{"formula": "tetragonal Pt-Pd-Sn compound PtPd12Sn3", "sg": "P4/mmm", "case": "neutral missing Pd atom (site 3 of 5), 32-atom cell, μ_i = μ_i(pure element)", "xc": "r2SCAN+SOC", "remark": "doubtful: it includes the strain energy of another functional's geometry", "E_form [eV]": 1.06}
{"formula": "triclinic ZnCdAs8 (zinc cadmium arsenide)", "sg": "P-1", "xc": "MACE-MPA-0 (machine-learned potential)", "volume per atom [Å3/atom]": 23.6}